First-principles data

Compound, Space group, Functional, Formation energy [eV per atom]
MnCoH, "P4/mmm, #123", GGA-PBE, 0.0